Computed values

Compound & Space group & Case & Method & Remark & Result \\
\hline
Fe2Co3Pd3 & #115 & cell parameters taken from Fe2Co3Ni3 & RPBE & - & electronic density of states near the Fermi level (within about 0.2 eV) 0.670 states/eV per atom; spin polarization around the Fermi energy -50.14 %; maximum local spin moment 2.924 Bohr magnetons \\
NaLaMn2O6 & #123 & [110] axis strained uniaxially by +0.8% & PBEsol & not the ground state; doubtful & electronic density of states near the Fermi level (within about 0.2 eV) 0.175 states/eV per atom; spin polarization around the Fermi energy 98.76 % \\
Hf2TiNbN4 & #160 & (0001)-plane biaxial strain: +2% & PBEsol & - & electronic density of states near the Fermi level (within about 0.2 eV) 0.404 states/eV per atom; mean in-plane stress (negative in compression) 8.288 GPa \\
RuNi2Cu & Cmmm & - & PBEsol & - & electronic density of states near the Fermi level (within about 0.2 eV) 1.372 states/eV per atom; average Fermi velocity 2.422 10⁵ m/s \\
cobalt monosilicide (CoSi) & #225 & - & r2SCAN & - & electronic density of states near the Fermi level (within about 0.2 eV) 0.651 states/eV per atom \\
Ni2AuSn & #225 & - & PBEsol & - & electronic density of states near the Fermi level (within about 0.2 eV) 0.527 states/eV per atom; average Fermi velocity 6.690 10⁵ m/s; shear modulus (VRH average) 30.59 GPa; E_VRH 86.67 GPa; second-order elastic constant C11 181.3 GPa; second-order elastic constant C12 169.2 GPa \\
Zr2CrB2 & P4/mbm & - & PBEsol & not the ground state & electronic density of states near the Fermi level (within about 0.2 eV) 0.727 states/eV per atom; spin polarization around the Fermi energy -43.60 %; maximum local spin moment 0.894 Bohr magnetons \\
lutetium nickel borocarbide (LuNi2B2C) & #139 & - & LAK & - & electronic density of states near the Fermi level (within about 0.2 eV) 0.474 states/eV per atom \\